First-principles data

Q: What does r²SCAN give for TiSi3O8 (space group Immm)?
A: The volume is 8.5 Å³/atom.

Q: What does GGA-PBEsol give for monoclinic BC3FeMn3 (space group Pm)?
A: The volume is 8.2 Å³/atom.

Task: estimate the r²SCAN result for ScIn3C2S2 (space group R-3m).
Answer: volume 16.5 Å³/atom

Task: estimate the r2SCAN+D3(BJ)-ATM result for monoclinic NbS2Te2W (space group Cm).
Answer: volume 22.8 Å³/atom

Q: What does HSE06 give for cubic BeMg3Po4 (space group P-43m)?
A: The volume is 33.5 Å³/atom.

Task: estimate the GGA-PBEsol result for monoclinic CoInNiSb (space group P2_1).
Answer: volume 15.5 Å³/atom

Q: What does HISS give for orthorhombic Al3Cu2Mo (space group Imm2)?
A: The volume is 13.8 Å³/atom.

Task: estimate the PET-OMat-S (machine-learned potential) result for orthorhombic NbSnTi2 (space group Ama2).
Answer: volume 18.4 Å³/atom

Task: estimate the r²SCAN result for rhombohedral AlGaN2V12 (space group R-3).
Answer: volume 12.6 Å³/atom

Q: What does r²SCAN give for monoclinic Bi2Rh2Sr (space group P2_1/m)?
A: The volume is 24.3 Å³/atom.

Q: What does GGA-PBEsol give for PtNiGe (space group P4/nmm)?
A: The volume is 13.4 Å³/atom.

Q: What does MACE-MPA-0 (machine-learned potential) give for rhombohedral Co2NiTa (space group R-3m)?
A: The volume is 12.2 Å³/atom.

Task: estimate the MACE-MPA-0+D3(BJ) (machine-learned potential) result for rhombohedral BaO9Pb2Sc4 (space group R-3m).
Answer: volume 14.2 Å³/atom

Task: estimate the GGA-PBEsol result for YZrCu2Ga2 (space group P-6m2).
Answer: volume 17.4 Å³/atom

Q: What does PET-OMat-S (machine-learned potential) give for orthorhombic Co3Fe2Ni2Pt (space group Cmmm)?
A: The volume is 11.7 Å³/atom.

Q: What does GGA-PBEsol give for CoPdNi5 (space group R3m)?
A: The volume is 11.1 Å³/atom.